DFT results

formula, symmetry, system, functional, remark, result
ordered NbAs₀.₃₇₅P₀.₆₂₅, Amm2, "Si incorporated on the P sublattice (site 4 of 4), 1-in-10 replacement", r²SCAN, -, calculated E_gap (HOMO-LUMO) 0.000 eV
chalcopyrite zinc tin arsenide, -, "Bi incorporated on the Sn sublattice, 1-in-8 replacement", PBEsol, -, calculated E_gap (HOMO-LUMO) 0.000 eV
Cd₆STe₅, P3m1, "Ag incorporated on the Cd sublattice (site 4 of 6), 1-in-18 replacement", DD-r2SCANH, -, calculated E_gap (HOMO-LUMO) 0.000 eV
CaAuP, P6₃/mmc, "Sb incorporated on the P sublattice, 1-in-8 replacement", r2SCANh, -, calculated E_gap (HOMO-LUMO) 0.000 eV
Al₄P₂AsSb, I4̄, "Se incorporated on the P sublattice (site 1 of 2), 1-in-8 replacement", DD-RSH-CAM, -, calculated E_gap (HOMO-LUMO) 0.000 eV
LaFeAl2O6, R3, "F substituting for O (site 1 of 2), 4.17% F", HSE06, not the ground state, calculated E_gap (HOMO-LUMO) 1.802 eV; net magnetic moment of the simulation cell (spin only) 19 μ_B; highest spin moment of any atom 4.153 μ_B
In6P2As3Sb, P-4m2, "Se substituting for Sb, 1 in 4", PBEsol, -, calculated E_gap (HOMO-LUMO) 0.000 eV
InSbSe₂, R3̄m, "Br incorporated on the Se sublattice, 1-in-14 replacement", mBEEF, -, calculated E_gap (HOMO-LUMO) 0.000 eV
W₉Mo₂Si₁₆, C2, pair in the middle configuration, TM, -, calculated E_gap (HOMO-LUMO) 0.000 eV
LiNbO3-type ZnGeO3, R3c, "Au substituting for Zn, 1 in 8", PBEsol, -, calculated E_gap (HOMO-LUMO) 0.311 eV
Mn2CoAl, F-43m, -, MS0, -, calculated E_gap (HOMO-LUMO) 0.000 eV
SnSi₆, C2/m, "neutral Li interstitial, calculated in a cell of 42 atoms", PBEsol, -, calculated E_gap (HOMO-LUMO) 0.000 eV
vanadium(III) chloride, P3̄1m, "neutral Cu interstitial, calculated in a cell of 24 atoms", HSE06+D3(BJ), -, calculated E_gap (HOMO-LUMO) 0.071 eV; net magnetic moment of the simulation cell (spin only) 13 μ_B; highest spin moment of any atom 1.975 μ_B
K₂NiBr₅, I4mm, "neutral native K interstitial, calculated in a cell of 32 atoms", HSE06, "doubtful: the run may have ended in a false, metastable or unconverged electronic or spin state", calculated E_gap (HOMO-LUMO) 0.000 eV; highest spin moment of any atom 1.435 μ_B
LiAgAl2Se4, I-42m, "Hg substituting for Ag, 1 in 5", r²SCAN, "doubtful: a missing or small moment may come from starting with too little spin, or none", calculated E_gap (HOMO-LUMO) 0.000 eV
diindium pentatelluride(I), Cc, "Sn incorporated on the Te sublattice (site 1 of 5), 10% Sn substitution", MVS, -, calculated E_gap (HOMO-LUMO) 0.116 eV
CdHg₆Te₇, Cm, "As incorporated on the Te sublattice (site 6 of 7), 1-in-21 replacement", HSE06, -, calculated E_gap (HOMO-LUMO) 0.000 eV
YCu₄In, F4̄3m, "Ga incorporated on the In sublattice, 1-in-4 replacement", HSE06, -, calculated E_gap (HOMO-LUMO) 0.000 eV
InGa₄BAs₆, P4̄m2, "neutral missing As atom (next to 4 Ga), calculated in a cell of 24 atoms", PBEsol, -, calculated E_gap (HOMO-LUMO) 0.000 eV
LaBr2, -, "Se substituting for Br in a sheet, 1 in 24", r²SCAN, -, calculated E_gap (HOMO-LUMO) 0.000 eV
InGa₅As₄Sb₂, Pmm2, "Ge incorporated on the Ga sublattice (site 3 of 5), 1-in-10 replacement", PBEsol, -, calculated E_gap (HOMO-LUMO) 0.000 eV
InSbSe₃, -, "neutral missing Sb atom in a sheet, calculated in a cell of 20 atoms", LDA, -, calculated E_gap (HOMO-LUMO) 0.000 eV
BaCaAu₂As₂, P3̄m1, "neutral antisite Ca on the Ba sublattice, calculated in a cell of 24 atoms", rev-vdW-DF2, -, calculated E_gap (HOMO-LUMO) 0.000 eV
SnGe4O9, C2, "neutral Ge interstitial, 28-atom cell", PBE0, -, calculated E_gap (HOMO-LUMO) 2.080 eV
Ba₂GaSnAs, P1̄, -, BEEF-vdW, -, calculated E_gap (HOMO-LUMO) 0.000 eV
Ga₆NP₃As₂, Pm, "neutral antisite P on the As sublattice (site 2 of 2), calculated in a cell of 24 atoms", PBEsol+D3(BJ), -, calculated E_gap (HOMO-LUMO) 0.000 eV
In₃GaPSb₃, P1, "neutral antisite Ga on the Sb sublattice (next to 4 In), calculated in a cell of 32 atoms", HSE06, -, calculated E_gap (HOMO-LUMO) 0.000 eV
NaBa₂Ni₃O₆, Fmmm, "neutral missing Ba atom (10-fold site), calculated in a cell of 24 atoms", HISS, -, calculated E_gap (HOMO-LUMO) 2.849 eV; net magnetic moment of the simulation cell (spin only) 4 μ_B; highest spin moment of any atom 0.888 μ_B
Ba₂CuBiO₆, I4/mmm, "Cd incorporated on the Cu sublattice, 1-in-4 replacement", HSE06, "doubtful: the moment doesn't fit the electron count, so bands are partly filled on this k-mesh", calculated E_gap (HOMO-LUMO) 0.000 eV; net magnetic moment of the simulation cell (spin only) 1.5 μ_B; highest spin moment of any atom 0.905 μ_B
MgPbSn₂Te₄, P2/m, "Sb incorporated on the Sn sublattice (site 1 of 2), 1-in-8 replacement", HSE06, -, calculated E_gap (HOMO-LUMO) 0.000 eV
In₃PAsSb, P4̄m2, "neutral missing In atom (next to 2 As and 2 P), calculated in a cell of 24 atoms", r2SCAN+D3(BJ), -, calculated E_gap (HOMO-LUMO) 0.000 eV
KZnB3O6, P-1, "Bi substituting for Zn, 1 in 4", evGW0@r2SCAN, -, calculated E_gap (HOMO-LUMO) 3.773 eV